{"formula": "bare alpha-Al2O3 (0001)", "case": "surface O atom (bonded to 4 Al; 0.1 Å below the adsorbate-free surface's top heavy atom) beside the adsorbed product of the step MoCl5 → MoCl4* + Cl*, areal coverage of 0.73 per square nanometer", "xc": "r2SCAN+rVV10", "remark": "the product may have lower forms", "shortest O–Al bond length [angstrom]": 1.73, "longest O-Al bond distance [angstrom]": 2.01}